Simulation summary

With r²SCAN+rVV10//rev-vdW-DF2, we obtain for the reaction CH3OH* → CH3O* + H* on Mo(110) precovered with 10.7 O per nm² (1.12 nm² cell) (remark: the same calculation in rev-vdW-DF2 missed its lab check on clean surfaces' barriers; the layer rearranges into a lower form than its reference; the layer has a lower arrangement that the search missed) a reverse activation energy relative to the separately adsorbed products of 2.13 eV.